Computed values

Sn₂ZrHfS₈ (#12) | HSE06+D3(BJ) | ΔE_mix vs. P2/m ZrSnS₄ and P2/m HfSnS₄ 0.189 meV per atom